crystal  symmetry  system  functional  remark  result
amorphous indium zinc oxide with an atomic In:Zn ratio of 1:1  -  O atom (neighbours Zn at 1.85 Å (which has 3 O), Zn at 2.01 Å (4 O), Zn at 2.07 Å (4 O), In at 2.09 Å (5 O); 3.67 Å from the defect) at an O vacancy (charge +2; the missing O was bonded to 1 In and 2 Zn; nearest metals Zn at 2.0 Å, In at 2.1 Å, Zn at 2.4 Å, Zn at 3.4 Å and Zn at 3.4 Å)  r2SCAN  such values missed their lab check; a learned potential made the glass; includes a lasting rearrangement of the glass; the sign means little, as η is near 1  quadrupole coupling C_Q of ¹⁷O 2.82 MHz; field-gradient asymmetry η 1
amorphous InGaZnO4 (cooled at 270 K/ps)  -  In atom (neighbours O at 2.06, 2.12, 2.15 and 2.16 Å; nearest metal Zn at 2.82 Å; 2.1 Å from the defect) at an O vacancy with one H 3.0 Å away (charge 0; as H on metal; the missing O was bonded to 1 In, 1 Ga and 1 Zn; the metals nearest to the vacant site are Zn at 1.7 Å, In at 2.1 Å, Ga at 2.5 Å, Zn at 3.2 Å and Zn at 3.5 Å)  HSE06 on r2SCAN geometries  not checked against measurements; a learned potential made the glass; this method's Ga and In couplings were 30 to 70% too small in two measured radicals; the isotropic part lacks core polarization; this form is never the stable one in HSE06  isotropic ¹¹⁵In hyperfine coupling 1191 MHz; principal ¹¹⁵In hyperfine value (smallest in size) 1120 MHz; principal ¹¹⁵In hyperfine value (middle in size) 1132 MHz; principal ¹¹⁵In hyperfine value (largest in size) 1321 MHz
amorphous 2:1:2 indium-gallium-zinc oxide  -  O atom (bonded to 1 In, 1 Ga and 1 Zn; 2.76 Å from the defect) at an O vacancy (charge +2; the missing O was bonded to 1 In, 1 Ga and 1 Zn; nearest metals Ga at 1.9 Å, Zn at 2.0 Å, In at 2.6 Å, Ga at 3.3 Å and Ga at 3.3 Å)  LAK on r2SCAN geometries  such values missed their lab check; a learned potential made the glass; includes a lasting rearrangement of the glass  quadrupole coupling C_Q of ¹⁷O 4.61 MHz
tetragonal SrTiO3  I4/mcm  Mo on Ti's site, charge +1, spin 1/2, about C1 symmetry, nucleus: Ti with 6 O at 1.89 to 2.02 Å, 3.92 Å from the atom with the most spin  r2SCAN on HSE06 geometries  not checked against measurements; some of the distortion may be the host's own  quadrupole coupling eQVzz/h of ⁴⁷Ti 3.72 MHz
NH₃_ads + F_ads → NH₂_ads + HF_ads on mixed Al/Cu-terminated η2-CuAl(001) (b < c < a)  -  -  r2SCAN+rVV10//rev-vdW-DF2  not checked against measurements  reaction energy (each species adsorbed separately) 1.48 eV
aluminium (Al)  Fm-3m  point defect Brᵢ, most stable site, Br next to 4 Al, Br taken from HBr with release of H2  r2SCAN  not checked against measurements; the small cell strains the interstitial, raising its energy  solution energy (without zero-point energy) 5.43 eV; solution energy (with zero-point energy) 5.43 eV
beta-Si3N4  P63/m  Mg on Si's site next to Si on N's site, on the N site with 3 Si neighbours at a mean 1.73 Å, net spin 1 μB at charge 0 and 0 μB at charge -1, in a metastable form at charge -1  DD-r2SCAN  such values missed their lab check  relaxation energy (charge 0, from the geometry of charge -1) 0.91 eV; Huang Rhys factor (charge 0, from the geometry of charge -1) 17; effective phonon energy (charge 0, along the 0/-1 configuration coordinate) 44 meV; relaxation energy (charge -1, from the geometry of charge 0) 0.90 eV; Huang Rhys factor (charge -1, from the geometry of charge 0) 17; effective phonon energy (charge -1, along the 0/-1 configuration coordinate) 45 meV
hafnium(III) nitride (HfN)  Fm-3m  freestanding 0.45-nm-thick (100)-oriented thin film, 2 atomic layers  RPBE on rescaled r2SCAN geometries  -  density of states at the Fermi level 0.506 states/(eV atom)
Si₂Cl₆* dissociation to SiCl₂SiCl₃* and Cl* on the Co/Si-terminated CoSi(100) surface at a preadsorbed Co coverage of 20.5 nm⁻²  -  1.17 nm² cell  rev-vdW-DF2  this method missed its lab check on clean surfaces' barriers; it binds differently on the clean surface; further bonds break past the saddle  energy of the transition state less that on the clean surface, both relative to the gas 0.77 eV
defect complex of an oxygen vacancy and an added hydrogen atom near the a-HfO₂/a-SiO₂ heterointerface  -  2.7 Å into the amorphous HfO2 from interface 1  HISS  one site in one model; the passivant doesn't stay bonded at the defect; a nearby site is lower; a lower state of another sort isn't counted; the same calculation in HSE06 missed its lab check  transition level above valence band of amorphous HfO2 (+3/+1) 3.26 eV
hydroxylated anatase TiO₂(001) surface (4.7 terminal OH/nm²)  -  N atom (in C9H24N3Ti; bonded to 2 C and Ti; one of 3 alike) of the adsorbed product of the step O-H* + Ti(NEtMe)4 → O-Ti(NEtMe)3* + HNEtMe, coverage 0.78 per nm²  HSE06 ΔSCF on r2SCAN+rVV10 geometries  its lab check passed, but had no case like this; the real surface's full reconstruction is left out; the product may have lower forms  core-level N 1s binding energy (from the vacuum level of the adsorbate-free surface, calibrated to one measured line) 402.87 eV
chlorinated m-HfO₂(-111) with 2.3 on-top Cl and 6.9 bridge-site Cl per nm²  -  one impact of a neutral 50 eV Ar atom, incident along the normal, aimed at a point 0.1 Å from the highest Hf atom, on a line that passes 0.10 Å from Hf at the top and 1.27 Å from O 1.5 Å below the top, slab at 0 K, depths below the host's highest atom, negative above it  r2SCAN molecular dynamics  one trajectory, not a mean  kinetic energy of the slab (at 26 fs) 8.94 eV; kinetic energy of the slab (at 33.8 fs) 25.82 eV; kinetic energy of the slab (at 40.7 fs) 24.54 eV; kinetic energy of the slab (at 47.4 fs) 22.21 eV; kinetic energy of the slab (at 60.6 fs) 20.11 eV; kinetic energy of the slab (at 67.1 fs) 17.03 eV